Calculated properties

Crystal  Space group  Case  Functional  Result
SnGe  P63mc  -1% uniaxial strain along [0001]  mBEEF  volume 29 Å³/atom
CdHgS₂  R3m, #160  at a pressure of 6 GPa  HISS  computed smallest direct gap 1.602 eV
K₂Pt₃Te₄  Fmmm, #69  -  r²SCAN  volume 31 Å³/atom
fluorite-type PtAl2  Fm-3m  +1.2% uniaxial strain along [111]  HSE06  lowest optical phonon at the zone centre (negative if imaginary) 228.0 cm⁻¹